Calculated properties

Neutral As$_\text{i}$ in Ba$_{4}$As$_{2}$ClI (P2/m) (32-atom supercell) was studied in DFT-LDA, where its net spin magnetization integrated over the cell equals 1 μB and its highest spin magnetic moment among all atomic sites equals 0.161 μB.
Within SCAN+rVV10, neutral V$_\text{Sb}$ (4-fold site) in Ca$_{2}$Pd$_{4}$ZnSb$_{3}$ (P-4m2) (30-atom supercell, elemental reference states) (remark: doubtful: it includes the strain energy of another functional's geometry) is found to have a formation enthalpy of 2.96 eV.
Within HSE06 hybrid DFT, Gd substituting for Pb in alpha-PbO2 (Pbcn) (1 in 8) is found to have a computed width of the largest electronic gap close to E$_{F}$ of 0.396 eV, a computed energy gap between occupied and unoccupied states of 0.396 eV, a net spin magnetization integrated over the cell of 6 μB and a highest spin magnetic moment among all atomic sites of 6.899 μB. When undoped PbO2 (β, P42/mnm) is measured, the optical gap is 1.7 eV.
The (100) surface of Au4In (I4/m) (13.2 Å film) was studied in TM, where its mean density of states in a window of roughly ±0.2 eV centred on E$_{F}$ equals 0.269 states/eV per atom.
Within HSE06 hybrid DFT, PtRhNiAl$_{3}$ (I4/mmm) is found to have a B$_{0}$ of 197 GPa.
Within PBEsol+SOC, a neutral Mn vacancy in Ca3MnNiO6 (R-3c) (44-atom cell) (remark: not the ground state; doubtful: the moment doesn't fit the electron count, so bands are partly filled on this k-mesh) is found to have a net spin magnetization integrated over the cell of 14.28 μB, a highest spin magnetic moment among all atomic sites of 2.501 μB and a max. abs. orbital moment on a single atom of 0.104 μB.
Neutral V$_\text{W}$ (next to 8 W) in NbW$_{4}$Mo (P3m1) (36-atom supercell, elemental reference states) was studied in PET-OMat-S (machine-learned potential), where its formation enthalpy equals 4.18 eV.
Within Stillinger-Weber (force field), the Zn$_{3}$SSe$_{2}$ (100) surface (I-4m2) (7.8-Å-thick slab) is found to have a specific surface energy of 1.01 J m-2.
Within HSE06 hybrid DFT, P$_\text{Se}$ (next to 2 Mg and 2 Zn) in Mg$_{3}$Zn$_{3}$S$_{4}$Se$_{2}$ (Cm) (1-in-6 replacement) is found to have a computed width of the largest electronic gap close to E$_{F}$ of 1.612 eV, a computed energy gap between occupied and unoccupied states of 1.337 eV, a net spin magnetization integrated over the cell of 1 μB and a highest spin magnetic moment among all atomic sites of 0.433 μB.
the FePd$_{4}$ (110) surface (I4/m) (8.6-Å-thick slab) was studied in r2SCAN meta-GGA, where its mean density of states in a window of roughly ±0.2 eV centred on E$_{F}$ equals 0.689 states/eV per atom, its spin polarisation near the Fermi level equals -62.55 % and its highest spin magnetic moment among all atomic sites equals 3.521 μB.
Within r2SCAN meta-GGA, Nb$_\text{Ti}$ in Ti$_{2}$CoPd (P4/mmm) (1-in-16 replacement) is found to have a ΔE$_{sub}$ of 0.48 eV.
Within HSE06 hybrid DFT, neutral P$_\text{Ga}$ in GaAl$_{3}$P$_{3}$As (Amm2) (32-atom supercell, elemental reference states) (remark: doubtful: it includes the strain energy of another functional's geometry) is found to have a formation enthalpy of 3.05 eV.
Within DFT (PBEsol), the (110) surface of YWC2 (Pnma) (7.2 Å film) is found to have a specific surface energy of 2.63 J m-2.
Within DFT-LDA, a 2D sheet of In$_{2}$Ga$_{2}$S$_{3}$Se (Cm) (1 monolayer) is found to have a cleavage energy of 0.19 J m-2.
Within DFT (PBEsol), a vanadium-on-chromium substitution (site 2 of 2) in ScAgCr$_{2}$O$_{8}$ (I-4m2) (1-in-6 replacement) is found to have a net spin magnetization integrated over the cell of 0.998 μB and a highest spin magnetic moment among all atomic sites of 0.243 μB.
Within HSE06 hybrid DFT, neutral V$_\text{Fe}$ in ScFe$_{4}$Ga (F-43m) (24-atom supercell, elemental reference states) (remark: doubtful: it includes the strain energy of another functional's geometry) is found to have a formation enthalpy of 1.07 eV.
Neutral S$_\text{Se}$ (site 7 of 7) in In$_{8}$Se$_{7}$S (P3m1) (48-atom supercell) was studied in HISS, where its computed width of the largest electronic gap close to E$_{F}$ equals 1.514 eV and its computed energy gap between occupied and unoccupied states equals 1.514 eV.
Hg substituting for Ga in TaPd9Ga2 (P4/mmm) (1 in 8) was studied in r2SCAN meta-GGA, where its a equals 3.916 Å, its unit cell dimension c equals 11.74 Å, its mean distance between the dopant and its 12 nearest neighbours equals 2.841 Å and its relative change in mean atomic volume equals 0.931 %.
Within r2SCAN meta-GGA, S$_\text{Cl}$ (2-fold site) in Cd$_{3}$AsCl$_{2}$Br (Pm) (1-in-8 replacement) is found to have an a of 7.132 Å, a b-axis lattice constant of 4.265 Å, a unit cell dimension c of 7.555 Å, a mean distance between the dopant and its 2 nearest neighbours of 2.377 Å and a relative change in mean atomic volume of -2.236 %.
Within r2SCAN meta-GGA, Ag$_\text{Mn}$ in CaMn$_{2}$Bi$_{2}$ (P-3m1) (1-in-12 replacement) (remark: doubtful: the moment doesn't fit the electron count, so bands are partly filled on this k-mesh) is found to have a net spin magnetization integrated over the cell of 5.118 μB and a highest spin magnetic moment among all atomic sites of 4.471 μB.
Within HSE06 hybrid DFT, La$_{2}$Y$_{4}$Sn$_{3}$N$_{2}$ (I-4m2) (remark: doubtful: it includes the strain energy of another functional's geometry) is found to have an E$_{form}$ of -1.14 eV/atom.
Within BEEF-vdW, Zr$_{5}$CoPb$_{3}$ (P6$_{3}$/mcm) is found to have a mean density of states in a window of roughly ±0.4 eV centred on E$_{F}$ of 0.893 states/eV per atom.
Within DFT (PBEsol), Co$_\text{Cu}$ (next to 1 Cu and 11 Pd) in Pd$_{8}$Cu$_{3}$ (C2/m) (1-in-9 replacement) is found to have an a of 8.563 Å, a b-axis lattice constant of 3.770 Å, a unit cell dimension c of 9.714 Å, a mean distance between the dopant and its 12 nearest neighbours of 2.678 Å and a relative change in mean atomic volume of -0.060 %.
A neutral In-on-Ga antisite (site 2 of 4) in InGaP2 (R3m) (48-atom cell, from the pure elements) was studied in DFT (PBEsol), where its formation enthalpy equals 0.27 eV.
Within HISS, a (110) slab of PtZnIn (about 11 Å thick, with aluminum in place of the outermost indium) is found to have a mean density of states in a window of roughly ±0.2 eV centred on E$_{F}$ of 0.374 states/eV per atom.
Within TM, neutral V$_\text{Pd}$ (site 5 of 5) in ZrTiPd$_{14}$ (P4/mmm) (32-atom supercell) is found to have a mean density of states in a window of roughly ±0.4 eV centred on E$_{F}$ of 0.934 states/eV per atom.
the Hg$_{2}$Zn$_{3}$Se$_{3}$Te$_{2}$ (11-20) surface (R3m) (8.5-Å-thick slab) was studied in HSE12, where its ionization potential equals 5.97 eV.
the MgNi$_{2}$Al (110) surface (Fm-3m) (6.2-Å-thick slab) was studied in BLYP, where its work function φ equals 3.97 eV.
Fe substituting for Pd in L12 Pd3Sn (Pm-3m) (1 in 24) was studied in rSCAN (remark: doubtful: it includes the strain energy of another functional's geometry), where its ΔE$_{sub}$ equals 1.05 eV.
P$_\text{S}$ (site 1 of 2) in SnPt$_{3}$S$_{4}$Se$_{4}$ (P-3m1) (1-in-16 replacement) was studied in HSE06+D3(BJ), where its computed width of the largest electronic gap close to E$_{F}$ equals 0.449 eV and its computed energy gap between occupied and unoccupied states equals 0.000 eV.
A 2D sheet of 2H-tungsten ditelluride (4L) was studied in revTPSS, where its ionization potential equals 4.73 eV.
Within HISS, LaRu2SiAs (I4mm) is found to have a mean density of states in a window of roughly ±0.4 eV centred on E$_{F}$ of 0.307 states/eV per atom.